Ta13W6Tl (P4/nmm, No. 129) was studied in DFT-PBEsol, where its cell volume per atom equals 17.4 A^3/atom.